* organosilica glass (SiCOH) with equimolar CH3 and Si (model composition Si22C22O33H66), reaction Si-O + HCl → Si-Cl + H-O of one molecule with one Si-O bond, at one 1.64 Å bond picked for a low transition state, with the attacked Si bonded to O at 1.61, O at 1.64, O at 1.64 and C at 1.84 Å, and the leaving O to 2 Si at an angle of 127° to the bond: transition-state theory on r2SCAN+rVV10 (remark: not checked against measurements; the glass is a bond-switching model; may be several orders of magnitude too high; rough, as the saddle's unstable mode wasn't resolved; no tunnelling or back reaction) base-10 logarithm of the unimolecular rate constant in s⁻¹ for reaction of the pre-reactive complex at 25 °C -13.2, log10(r/s⁻¹) for the per-bond rate r at 25 °C and an equilibrium gas pressure of 1 bar -13.3
* m-hafnium oxide, Te_{O}, on the O site with 3 Hf neighbours at a mean 2.08 Å, net spin 0 μB at charge 0 and 1 μB at charge -1: DD-r2SCAN generalized coordinate change ΔQ, charge states 0/-1 2.82 amu^½ Å, maximum ionic displacement between the 0 and -1 charge states 0.19 Å
* Gd-doped 180° (010) domain wall (Gd on the Zr site) in the polar orthorhombic Pca2_1 phase of ZrO2, with the tetragonal pattern kept and the polar layers in register, charge -1, defect at (0, 0, 0) of the non-polar parent's cell, one defect per 54 Å² of wall: PBEsol on r2SCAN+rVV10 geometries (remark: not checked against measurements; the wall slides freely from some places; uncorrected for its images' field, which can attract the wall) E_bind (defect–wall, positive when attractive) 0.187 eV
* amorphous In-Ga-Zn oxide (In:Ga:Zn = 2:1:1), In atom (bonded to 6 O at 2.10 to 2.44 Å), defect-free, quenched sample 4: DFT-r2SCAN (remark: such values missed their lab check, which had only other elements; a learned potential made the glass) ¹¹⁵In NMR quadrupolar coupling parameter C_Q -178 MHz, quadrupolar asymmetry 0.88
* zinc-blende InP (F-43m), interstitial P, charge -1, atom: P with 1 P at 2.18 Å and 2 In at 2.46 to 2.50 Å, part of the defect: PBEsol ΔSCF on r2SCAN geometries (remark: such values missed their lab check, which had only other elements; one k-point can split like atoms by about 0.3 eV) change in phosphorus 2p binding energy from its perfect-crystal value -0.98 eV
* interstitial hydrogen in amorphous InGaZnO4 quenched at 270 K/ps, mean over O sites bonded to 1 In + 1 Ga + 1 Zn: DFT-r2SCAN (remark: a learned potential made the glass; not checked against measurements) site energy relative to the O-site mean in charge state +1 -0.18 eV
* aluminum nitride, As_{Al}, charge +2, no free-carrier scattering, 1e20 defects/cm³: HSE06 (partly with r2SCAN force constants) + T-matrix and Boltzmann transport (remark: the same calculation in r2SCAN missed its lab check on dopants that give free carriers; the defect's scattering is probably a little low) in-plane (⊥ c) lattice thermal conductivity at 300 K 183 W/(m·K), lattice thermal conductivity along the c axis at 300 K 175 W/(m·K)
* gas-phase dissociative electron attachment e⁻ + SiCl3(OiPr) → SiCl3⁻ + OiPr: PBE0-D3(BJ)//ωB97X-D3(BJ) (remark: not checked against measurements) reaction threshold energy from thermochemistry at 0 K 2.03 eV